Computed values

At the r2SCAN meta-GGA level, interstitial Y in amorphous W₆₄B₂₀N₁₆ (inserted into the largest voids, then relaxed, average over sites) (remark: not checked against measurements; a learned potential made the glass) shows a solution energy with respect to elemental bulk Y of -0.63 eV. At the optB86b-vdW on r2SCAN geometries level, substitutional Ni on the Ir site in iridium monosilicide [Pnma] (Δμ_i ≤ 0 and vacancy E_f ≥ 0 as the only bounds on the rich limits, no limits from other compounds) (remark: not checked against measurements) shows a solution energy of Ni under Ir-rich conditions, relative to bulk Ni of 0.01 eV and a solution energy of Ni under Si-rich conditions, relative to bulk Ni of -1.28 eV. At the r2SCAN meta-GGA level, an interstitial P atom in vanadium disilicide [P6₂22] (P incorporated from PH₃ with loss of H₂, at its preferred site coordinated to 4 Si and 4 V) (remark: not checked against measurements) shows a solution energy without ZPE correction of 4.05 eV and a dissolution energy including zero-point vibrational energy of 3.89 eV. According to r2SCAN meta-GGA, Bi on Ni's site in Ni2Si [Pnma] (the lowest of the inequivalent sites) (remark: not checked against measurements) has a solution energy of Bi relative to bulk Bi and bulk Ni of 5.91 eV. At the RPBE on rescaled r2SCAN geometries level, the V_Ti–Br complex in titanium disilicide [Cmcm] (Br neighboring 8 Si, incl. Ti vacancy formation, μ_Br from Br₂(g), μ_Ti from pure Ti) (remark: not checked against measurements) shows a solution energy without ZPE correction of 6.83 eV and a zero-point-corrected dissolution energy (zero-point term from r²SCAN) of 6.85 eV. At the DD-PBE0 on r2SCAN geometries level, interstitial Mo in amorphous Hf₂Si₂O₅N₂ (charge state +1, E_F at midgap, averaged over the lowest-energy site of each cell) (remark: not checked against measurements; a learned potential made the glass) shows an E_sol vs. isolated Mo atom of -2.66 eV. At the PBEsol on r2SCAN geometries level, substitutional Cd on the Si site in ruthenium monosilicide [Pm3̄m] (remark: not checked against measurements; may not be converged with the cell's size) shows a solution energy of Cd relative to bulk Cd and bulk Si of 2.22 eV. According to PBEsol on r2SCAN geometries, an extra V atom in amorphous TaB2 (relaxed from the largest voids, mean over sites) (remark: not checked against measurements; a learned potential made the glass) has a solution energy with respect to elemental bulk V of -0.96 eV. At the optB86b-vdW on r2SCAN geometries level, substitutional Pt on the C site in hafnium monocarbide [Fm3̄m] (Δμ_i ≤ 0 and vacancy E_f ≥ 0 as the only bounds on the rich limits, no limits from other compounds) (remark: not checked against measurements) shows a solution energy of Pt under Hf-rich conditions, relative to bulk Pt of 2.55 eV and a solution energy of Pt under C-rich conditions, relative to bulk Pt of 3.97 eV. At the HSE06 on r2SCAN geometries level, an added Ti atom in a-SiCN:H (H content 21 at.%) (net charge 0, mean of per-cell minimum-energy sites) (remark: not checked against measurements; the glass is a bond-switching model; the guest binds to a flaw of the glass in some cells) shows an E_sol vs. isolated Ti atom of -6.49 eV. According to optB86b-vdW on r2SCAN geometries, substitutional vanadium on the Ta site in tantalum monocarbide [Fm3̄m] (remark: not checked against measurements) has a solution energy of V relative to bulk V and bulk Ta of 0.51 eV. According to RPBE on r2SCAN geometries, substitutional Rh on the Si site in titanium silicocarbide [P6₃/mmc] (remark: not checked against measurements) has a solution energy of Rh relative to bulk Rh and bulk Si of 0.29 eV. According to RPBE on r2SCAN geometries, substitutional Sc on the Ti site in titanium diboride [P6/mmm] (Δμ_i ≤ 0 and vacancy E_f ≥ 0 as the only bounds on the rich limits, no limits from other compounds) (remark: not checked against measurements; may not be converged with the cell's size) has a solution energy of Sc under Ti-rich conditions, relative to bulk Sc of 0.63 eV and a solution energy of Sc under B-rich conditions, relative to bulk Sc of -2.48 eV. At the r2SCAN meta-GGA level, substitutional Be on the Hf site in hafnium diboride [P6/mmm] (remark: not checked against measurements; may not be converged with the cell's size) shows a solution energy of Be relative to bulk Be and bulk Hf of 4.36 eV. According to r2SCAN meta-GGA, substitutional Os on the Mo site in molybdenum hemicarbide [Pbcn] (remark: not checked against measurements) has a solution energy of Os relative to bulk Os and bulk Mo of 1.17 eV. According to optB86b-vdW on r2SCAN geometries, Mg on Al's site in AuAl2 [Fm-3m] (remark: not checked against measurements) has a solution energy of Mg relative to bulk Mg and bulk Al of -0.02 eV. At the PBEsol on r2SCAN geometries level, substitutional Nb on the Si site in trinickel silicide [Pm3̄m] (remark: not checked against measurements) shows a solution energy of Nb relative to bulk Nb and bulk Si of 1.20 eV. At the optB86b-vdW on r2SCAN geometries level, Mn on Al's site in Ru2Al3 [I4/mmm] (the lowest of the inequivalent sites, rich limits set by the pure elements or spontaneous vacancies, ignoring other compounds) (remark: not checked against measurements) shows a solution energy of Mn under Ru-rich conditions, relative to bulk Mn of 0.11 eV and a solution energy of Mn under Al-rich conditions, relative to bulk Mn of 1.22 eV. At the PBEsol on r2SCAN geometries level, an interstitial Au atom in nickel disilicide [Fm3̄m] (remark: not checked against measurements; it pushes an atom of Si off its site) shows an Au defect formation energy (reference: elemental bulk Au) of 3.21 eV. According to optB86b-vdW on r2SCAN geometries, Os on Zr's site in ZrC [Fm-3m] (remark: not checked against measurements) has a solution energy of Os relative to bulk Os and bulk Zr of 4.26 eV. According to RPBE on r2SCAN geometries, substitutional Na on the Mo site in Mo₃Al [Pm3̄n] (Δμ_i ≤ 0 and vacancy E_f ≥ 0 as the only bounds on the rich limits, no limits from other compounds) (remark: not checked against measurements) has a solution energy of Na under Mo-rich conditions, relative to bulk Na of 3.83 eV and a solution energy of Na under Al-rich conditions, relative to bulk Na of 3.52 eV. According to r2SCAN meta-GGA, substitutional Pt on the Si site in trimolybdenum silicide [Pm3̄n] (Δμ_i ≤ 0 and vacancy E_f ≥ 0 as the only bounds on the rich limits, no limits from other compounds) (remark: not checked against measurements) has a solution energy of Pt under Mo-rich conditions, relative to bulk Pt of -0.47 eV and a solution energy of Pt under Si-rich conditions, relative to bulk Pt of 0.85 eV. At the r2SCAN on r2SCAN+rVV10 geometries level, one Ne atom in amorphous TiSi2O6 (at one cell's lowest site, centred 2.75 Å from the nearest atom of the undisturbed glass, closest contact Ne to O 2.86 Å) (remark: not checked against measurements; a learned potential made the glass; bonds of the glass change; counted from a lower form of the glass) shows a ΔE_sol (free gas → dissolved state, negative if exothermic) of -0.04 eV. At the r2SCAN meta-GGA level, substitutional La on the Ti site in titanium monosilicide [Pnma] (remark: not checked against measurements) shows a solution energy of La relative to bulk La and bulk Ti of 3.41 eV. According to r2SCAN meta-GGA, substitutional Sc on the Hf site in hafnium mononitride [Fm3̄m] (remark: not checked against measurements) has a solution energy of Sc relative to bulk Sc and bulk Hf of -1.08 eV. At the RPBE on r2SCAN geometries level, an interstitial Zn atom in Ta₂AlC [P6₃/mmc] (remark: not checked against measurements) shows a Zn defect formation energy (reference: elemental bulk Zn) of 1.59 eV. At the PBEsol on r2SCAN geometries level, substitutional Bi on the Ta site in tantalum diboride [P6/mmm] (remark: not checked against measurements) shows a solution energy of Bi relative to bulk Bi and bulk Ta of 8.43 eV. At the r2SCAN meta-GGA level, substitutional Sn on the Ni site in Ni₂Al₃ [P3̄m1] (remark: not checked against measurements) shows a solution energy of Sn relative to bulk Sn and bulk Ni of 3.05 eV. At the r2SCAN meta-GGA level, substitutional La in titanium [P6₃/mmc] (remark: not checked against measurements) shows a La defect formation energy (reference: elemental bulk La) of 1.76 eV. According to RPBE on r2SCAN geometries, substitutional Fe on the Al site in niobium trialuminide [I4/mmm] (most stable of the symmetry-inequivalent sites, chemical-potential limits from the pure elements or the onset of spontaneous vacancies, other compounds neglected) (remark: not checked against measurements) has a solution energy of Fe under Nb-rich conditions, relative to bulk Fe of 0.57 eV and a solution energy of Fe under Al-rich conditions, relative to bulk Fe of 1.12 eV. According to DD-PBE0 on r2SCAN geometries, an extra Co atom in amorphous ZnSnO3 (charge +2, Fermi level at mid-gap, mean over cells' lowest sites) (remark: not checked against measurements; a learned potential made the glass; charge or spin leaves the guest in some cells; an electronic state is unsure; this method may prefer other sites) has an E_sol vs. isolated Co atom of -6.11 eV. At the PBEsol on rescaled r2SCAN geometries level, the V_Rh–I complex in rhodium monosilicide [Pnma] (I coordinated by 5 Rh and 5 Si, one Si displaced from its site onto the Rh sublattice, vacancy formation energy included, I from HI with H₂ as by-product, removed Rh referenced to elemental Rh) (remark: not checked against measurements) shows a solution energy without ZPE correction of 5.82 eV and a zero-point-corrected dissolution energy (zero-point term from r²SCAN) of 5.85 eV.